Calculated properties

Crystal & Symmetry & System & Method & Remark & Result \\
\hline
LaLuSi2O7 & C2, #5 & +6.75% shear strain between [100] and [010] & PBE & doubtful & hole effective mass (harmonic mean over directions) 1.957 m₀ \\
cesium yttrium silver fluoride (Cs2YAgF6) & Fm-3m, #225 & +4.5% biaxial strain in the (110) plane & r²SCAN & doubtful & hole effective mass (harmonic mean over directions) 2.476 m₀ \\
GaAl5PAs5 & Cm, #8 & - & r2SCAN+D4 & - & hole effective mass (harmonic mean over directions) 0.259 m₀ \\
ordered Y3In0.5Ga0.5N4 & C2/m, #12 & -0.8% uniaxial strain along [010] & LDA & - & hole effective mass (harmonic mean over directions) 0.571 m₀; energy difference ΔE with respect to the unstrained lattice 0.682 meV per atom; tension-positive uniaxial stress -2.018 GPa \\
ordered Cd0.5Zn0.5WO4 & P2, #3 & -0.8% biaxial strain in the (100) plane & PBE & doubtful & hole effective mass (harmonic mean over directions) 2.496 m₀ \\
Ga2Al2SbPAs2 & Aem2 & - & TPSS & - & hole effective mass (harmonic mean over directions) 0.189 m₀ \\
Bi5SbSe2Te7 & P3m1 & - & r2SCAN+D3(BJ) & doubtful: the gap is so narrow that the bands may be inverted & hole effective mass (harmonic mean over directions) 0.197 m₀ \\
yttrium gallium vanadium oxide (Y2GaVO7) & Cm, #8 & -1.5% uniaxial strain along [010] & PBEsol & doubtful & hole effective mass (harmonic mean over directions) 4.180 m₀ \\
strontium bismuth niobium oxide (Sr2BiNbO6) & I4/m, #87 & - & TPSS & - & hole effective mass (harmonic mean over directions) 0.433 m₀ \\
SnC & P63mc & +1.5% shear strain between [1-100] and [11-20] & PBEsol & - & hole effective mass (harmonic mean over directions) 0.203 m₀; energy difference ΔE with respect to the unstrained lattice 0.985 meV per atom; shear component of the stress tensor 1.317 GPa \\
TiSi2O6 & C222, #21 & - & LDA & - & hole effective mass (harmonic mean over directions) 2.056 m₀ \\
ordered Ge0.25Si0.75O2 & P-4, #81 & - & PBEsol & doubtful & hole effective mass (harmonic mean over directions) 5.601 m₀ \\
monoclinic zirconium(IV) oxide & P21/c, #14 & +3% biaxial strain in the (001) plane & PBE & - & hole effective mass (harmonic mean over directions) 2.381 m₀; energy difference ΔE with respect to the unstrained lattice 22.47 meV per atom; average of the two in-plane principal stresses (tension taken as positive) 9.816 GPa \\
Y2GeSiO7 & Cm, #8 & +1.5% biaxial strain in the (010) plane & PBE & doubtful & hole effective mass (harmonic mean over directions) 2.598 m₀ \\
In2AlP2As & Imm2, #44 & -3% uniaxial strain along [010], other dimensions held & PBE & - & hole effective mass (harmonic mean over directions) 0.206 m₀; energy difference ΔE with respect to the unstrained lattice 8.580 meV per atom; tension-positive uniaxial stress -3.677 GPa \\
RbNaO & P4/nmm & - & r²SCAN & - & hole effective mass (harmonic mean over directions) 2.994 m₀ \\
SrCdAsF & P4/nmm & - & LDA & - & hole effective mass (harmonic mean over directions) 0.303 m₀ \\
ordered Ga0.6Al0.4Sb & R3m, #160 & at 6 GPa & BLYP & doubtful: the gap is so narrow that the bands may be inverted & hole effective mass (harmonic mean over directions) 0.391 m₀ \\
Cu3TeS3Cl & R3m & +4.5% shear strain between [1-100] and [11-20] & PBEsol & doubtful & hole effective mass (harmonic mean over directions) 0.826 m₀ \\
platinum(IV) selenide & - & free-standing 2D crystal & r²SCAN & - & hole effective mass (harmonic mean over directions) 2.895 m₀ \\
ordered InP0.8As0.2 & I-4m2, #119 & +1.5% biaxial strain in the (001) plane, other dimensions held & r²SCAN & - & hole effective mass (harmonic mean over directions) 0.122 m₀; energy difference ΔE with respect to the unstrained lattice 5.088 meV per atom; average of the two in-plane principal stresses (tension taken as positive) 2.055 GPa \\
ordered Ga0.75Al0.25N & R-3m, #166 & - & rVV10 & doubtful & hole effective mass (harmonic mean over directions) 0.737 m₀ \\
Ba2BiSbO6 & Fm-3m, #225 & +2.4% biaxial strain in the (001) plane & GLLB-SC & - & hole effective mass (harmonic mean over directions) 0.639 m₀ \\
Ga3Al3As2Sb4 & Cm & -1.6% biaxial strain in the (100) plane & PBE & doubtful: the gap is so narrow that the bands may be inverted & hole effective mass (harmonic mean over directions) 0.148 m₀ \\